Task: estimate the rev-vdW-DF2//r2SCAN+rVV10 result for the reaction O-H* + O-ZnCl* → (O)2Zn* + HCl (later ligand exchange; following O-H* + ZnCl2 → O-ZnCl* + HCl; the grafted Zn is bonded to one O and one OH of the surface) on amorphous SiO2 surface with an OH density of 4.1 nm⁻² (periodic surface cell, 1.45 nm²) (remark: r2SCAN+rVV10 missed its lab check on barriers; a lower path may exist; may be largely strain; one patch of a glass that a learned potential made; the saddle may be that of another motion).
Answer: activation barrier 1.55 eV, reverse barrier (from the adsorbed products) 0.20 eV and overall barrier (largest rise from any state to a later one, desorption included) 1.87 eV